Computed values

transition-state theory with Eckart tunneling on PW6B95-D3(BJ)//ωB97X-D3(BJ) gives the protolytic elimination of HCl from SiCl₄ + CH₃CH(CH₃)OH to form SiCl₃OCH(CH₃)₂ in the gas phase (remark: the same calculation in ωB97M-V missed its lab check on rates; part of the path wasn't followed, so the barrier may be higher) a log10 rate constant (cm3 molecule-1 s-1, 100 °C, high-P limit) of -23.2, a log10 rate constant (cm3 molecule-1 s-1, 200 °C, high-P limit) of -21.5, a log10 rate constant (cm3 molecule-1 s-1, 300 °C, high-P limit) of -20.4 and a log10 rate constant (cm3 molecule-1 s-1, 400 °C, high-P limit) of -19.6.
r²SCAN+rVV10 gives the reaction C5HF6O2* + H2O → Hhfac + OH* at a full inhibitor layer of hexafluoroacetylacetone (enol) (bound by Hhfac → C5HO2F6* + ½ H2; 2.7 per nm²) on bare (111) face of copper (1.48 nm² surface unit cell) a q_Bader of the reacting H atom at the transition state of 0.64 e.
a collision-limit estimate on ωB97M(2)//PBE0-D3(BJ) gives the gas-phase reaction GaCl3(PH3) → GaCl3 + PH3 (remark: not checked against measurements) a common logarithm of an upper bound on the high-pressure-limit rate constant in s⁻¹ at 200 °C of 9.8, a common logarithm of an upper bound on the high-pressure-limit rate constant in s⁻¹ at 300 °C of 11.1 and a common logarithm of an upper bound on the high-pressure-limit rate constant in s⁻¹ at 400 °C of 12.0.
r²SCAN predicts that interstitial H in amorphous In-Zn oxide (In:Zn = 1:5) (mean over sites, Fermi level at the conduction band minimum, against ½H2) (remark: a learned potential made the glass; not checked against measurements) has an E^f (q = +1) of -1.02 eV and a formation energy E_f of the -1 charge state (-1 state restricted to the hydride) of 1.28 eV.
HSE06 (relaxed in HSE06) predicts that O-site vacancy in a low-density amorphous InGaZnO₄ model (5.53 g/cm³) (mean over samples, Fermi level at the conduction band minimum, against ½O₂) (remark: a learned potential made the glass; not checked against measurements) has an E_form (q = +2, most stable site) of 2.56 eV and an E_form (q = 0, most stable site) of 2.46 eV.
ωB97M-V//ωB97X-D3(BJ) gives the electron-induced fragmentation of a free SnCl₃(OSiH₃) molecule into SnCl₃ + SiH₃O⁺ + 2e⁻ with the ion in a rearranged structure (remark: not checked against measurements) a thermodynamic threshold energy at 0 K of 9.90 eV.
transition-state theory on rev-vdW-DF2//r²SCAN+rVV10 gives the reaction MoF6 → MoF5* + F* at a full inhibitor layer of aniline (bound by aniline → C6H6N* + ½ H2; 4.5 per nm²), less one molecule per cell, on bare TiN(100) slab (1.78 nm² periodic slab, gas held at 10 Pa) (remark: not checked against measurements; from a constrained structure, not a true saddle; the adsorbed precursor is ionized, so this holds only at about one per cell; the rate leaves out the wait in a deeper state, so may be far too fast; the top may be a constrained point on the way into the layer; with estimated vibrations) a log10 of the net rate per site in s⁻¹ at 250 °C, ignoring competing reactions of 4.2, a log10 of the net rate per site in s⁻¹ at 400 °C, ignoring competing reactions of 4.1 and a log10 of the net rate per site in s⁻¹ at 550 °C, ignoring competing reactions of 4.1.
rev-vdW-DF2 gives the surface reaction CHCC_ads → CH_ads + C2_ads on TaSi₂(101̄2), Si termination a d_TS(C–C) of the breaking bond of 2.00 angstrom, a rigid-slab imaginary frequency at the first-order saddle point, given as a positive number of 438 1/cm, a net Bader charge of the adsorbate at the transition state of -3.19 e and a ZPE correction to the forward barrier of -0.07 eV.
DD-r²SCAN predicts that an iron interstitial complexed with a hydrogen interstitial in diamond cubic elemental silicon (M_tot = 2 μ_B at q = +1, M_tot = 3 μ_B at q = 0, metastable state at q = 0) (remark: one vibration describes it poorly; the carrier changes its orbital on the way; from an extrapolated curve; such barriers missed their lab check, and real ones can be far lower) has a classical thermal barrier for electron capture from the 1D configuration-coordinate model, starting charge state +1 of 0.00 eV and an E_b (Marcus), electron capture, q = +1 of 0.00 eV.
scalar-relativistic CCSD(T) predicts that an isolated system of one neutral titanium atom and one neutral indium atom (lowest-lying state found, measured from the free-atom dissociation limit) (remark: not checked against measurements) has an interaction energy ΔE_int at 2.2 Å of 0.776 eV and an interaction energy ΔE_int at 2.4 Å of -0.135 eV.
LAK on r²SCAN geometries gives a Zn atom (neighbours O at 1.88, 1.91 and 1.92 Å; nearest metal Zn at 2.79 Å; 2.1 Å from the defect) at an O vacancy (charge +1; the missing O was bonded to 1 Ga and 3 Zn; nearest metals Zn at 2.0 Å, Zn at 2.1 Å, Zn at 2.3 Å, Zn at 3.0 Å and Ga at 3.0 Å) in amorphous Ga-Zn oxide (Ga:Zn = 1:2) (remark: a learned potential made the glass; this form is never the stable one in HSE06) a l = 0 component of the spin population in the atom's PAW augmentation sphere of 0.009 electrons, a p-projected spin density integrated over the atomic PAW sphere of 0.027 electrons and a local d spin magnetization in the PAW sphere of 0.023 electrons.
r²SCAN+rVV10 predicts that a Pca2_1 HfO₂ (010) slab in vacuum (6 cation layers) (polar c direction, ε_∥ = +3% (biaxial), both faces bare) (remark: not checked against measurements; it may have no barrier to the lower form; only metastable) has a bulk-normalized polar displacement at the slab center (component along the bulk polarization) of 122 %, an in-plane polar displacement of cations relative to anions at the film centre (magnitude) of 0.308 angstrom and an absolute out-of-plane polar displacement of the cations with respect to the anions at mid-film of 0.000 angstrom.